{"compound": "Bi3Ni/a-ZrO2 gate stack", "method": "r²SCAN", "remark": "a learned potential made the glass; this method failed a lab check: effective work function on HfO₂", "Φ_m,eff [eV]": 4.32}
{"compound": "Pt3Au/a-SiO2 gate stack", "method": "r²SCAN", "remark": "a learned potential made the glass", "Φ_m,eff [eV]": 5.11, "work function Φ of the detached electrode [eV]": 5.41, "rigid work of separation [J m⁻²]": 0.333}
{"compound": "V3Ba/a-HfO2 gate stack", "method": "r²SCAN", "remark": "a learned potential made the glass; this method failed a lab check: effective work function on HfO₂", "Φ_m,eff [eV]": 3.37}
{"compound": "Cd/a-ZrO2 gate stack", "method": "r²SCAN", "remark": "a learned potential made the glass; this method failed a lab check: effective work function on HfO₂", "Φ_m,eff [eV]": 3.79}